Simulation summary

HISS run on AlTlBiAsTe4 in P2/m (remark: doubtful: the cell and its end members may not have kept one structure) finished: energy of mixing ΔE_mix (reference states: Tl2BiAsTe4 and Al2BiAsTe4, both in space group P2/m) = 71.76 meV atom⁻¹